First-principles data

When a neutral Si-site vacancy in lithium rhodium silicide (LiRh2Si2) (space group P4/mbm, no. 127) (30-atom cell, chemical potentials of the pure elements) is calculated with PET-OMAD-S (machine-learned potential), the E_form is 1.5 eV.

We ran SevenNet-l3i5+D3(BJ) (machine-learned potential) on neutral Te on the Se site (site 1 of 6) in Sb4Se3Te3 (space group Pm, no. 6) (40-atom cell, chemical potentials of the pure elements) and found that its E_form is 0.3 eV.

When a neutral H interstitial defect in wurtzite magnesia (supercell of 36 atoms, under magnesium-rich conditions) is calculated with DFT (LDA) (remark: doubtful: it includes the strain energy of another functional's geometry), the E_form is 2.3 eV.

When neutral As on the Sb site in Al4Sb3As (space group P-43m, no. 215) (32-atom cell, chemical potentials of the pure elements) is calculated with PET-OMat-S+D3(BJ) (machine-learned potential), the E_form is -0.6 eV.